Computed values

monoclinic HfO2 [P21/c], Si_Hf-Cu_i associate, charge 0, C1 symmetry, atom: the defect's Si, with 3 O and 1 Cu as neighbours; DFT (r2SCAN); largest wavenumber from the one-atom partial Hessian (rest of the lattice frozen): 644 cm^-1; middle principal Einstein frequency of the atom with the rest of the lattice held fixed: 560 cm^-1; lowest vibrational wavenumber from the single-atom partial Hessian (all other atoms frozen): 528 cm^-1
diamond-cubic Ge [Fd-3m], N on Ge's site next to interstitial F, at the measured lattice, charge 0, C1 but nearly Cs symmetry, atom: the defect's N, with 3 Ge as neighbours; DFT (r2SCAN) (remark: the structure may be metastable in r2SCAN); largest wavenumber from the one-atom partial Hessian (rest of the lattice frozen): 557 cm^-1; middle principal Einstein frequency of the atom with the rest of the lattice held fixed: 531 cm^-1; lowest vibrational wavenumber from the single-atom partial Hessian (all other atoms frozen): 340 cm^-1
beta-Ga2O3 [C2/m], P_O center, charge -1, at a 3-fold site of O, Cs symmetry, atom: the defect's P, with 5 Ga as neighbours; PBEsol at r²SCAN's lattice; largest wavenumber from the one-atom partial Hessian (rest of the lattice frozen): 456 cm^-1
wurtzite GaN [P63mc], Al_Ga center, charge 0, C3v symmetry, atom: the defect's Al, with 4 N as neighbours; DFT (r2SCAN); largest wavenumber from the one-atom partial Hessian (rest of the lattice frozen): 468 cm^-1; middle principal Einstein frequency of the atom with the rest of the lattice held fixed: 467 cm^-1; lowest vibrational wavenumber from the single-atom partial Hessian (all other atoms frozen): 453 cm^-1
A-type La2O3, N_O-Si_La associate, charge 0, at a 4-fold site of O, C1 but nearly Cs symmetry, atom: the defect's Si, with 3 O, 1 N and 1 La as neighbours; DFT (r2SCAN); largest wavenumber from the one-atom partial Hessian (rest of the lattice frozen): 620 cm^-1; middle principal Einstein frequency of the atom with the rest of the lattice held fixed: 592 cm^-1; lowest vibrational wavenumber from the single-atom partial Hessian (all other atoms frozen): 534 cm^-1
C [Fd-3m], Ge on C's site next to N on C's site, charge 0, Cs symmetry, atom: the defect's N, with 2 C and 1 Ge as neighbours; PBEsol at r²SCAN's lattice; largest wavenumber from the one-atom partial Hessian (rest of the lattice frozen): 1029 cm^-1
h-BN, C_B-C_N associate, at the measured lattice, charge 0, C2v symmetry, atom: the other of the defect's two C, with 1 C and 2 B as neighbours; DFT (r2SCAN); largest wavenumber from the one-atom partial Hessian (rest of the lattice frozen): 1231 cm^-1; middle principal Einstein frequency of the atom with the rest of the lattice held fixed: 1142 cm^-1; lowest vibrational wavenumber from the single-atom partial Hessian (all other atoms frozen): 466 cm^-1
4H-SiC [P63mc], B on Si's site next to Be on Si's site, 4H polytype, charge -1, C1 symmetry, atom: the defect's Be, with 3 C as neighbours; DFT (r2SCAN); largest wavenumber from the one-atom partial Hessian (rest of the lattice frozen): 657 cm^-1; middle principal Einstein frequency of the atom with the rest of the lattice held fixed: 640 cm^-1; lowest vibrational wavenumber from the single-atom partial Hessian (all other atoms frozen): 463 cm^-1
cubic BAs [F-43m], C_As-C_As associate, charge 0, Cs symmetry, atom: the defect's C with the shorter distance to its nearest B, with 4 B as neighbours; DFT (r2SCAN) (remark: the structure may be metastable in r2SCAN; a nearby empty level may soften the modes too much; further local modes may be missing); largest wavenumber from the one-atom partial Hessian (rest of the lattice frozen): 769 cm^-1; middle principal Einstein frequency of the atom with the rest of the lattice held fixed: 639 cm^-1; lowest vibrational wavenumber from the single-atom partial Hessian (all other atoms frozen): 509 cm^-1